Simulation summary

HSE06 on r2SCAN geometries run on reduced-density amorphous InGaZnO4 (ρ = 4.75 g cm⁻³), O atom (bonded to 2 In and 1 Zn at 1.93 to 2.18 Å), undefected host, quenched structure no. 3 (remark: such values missed their lab check; a learned potential made the glass; the sign means little, as η is near 1) finished: quadrupole coupling C_Q of ¹⁷O = -4.46 MHz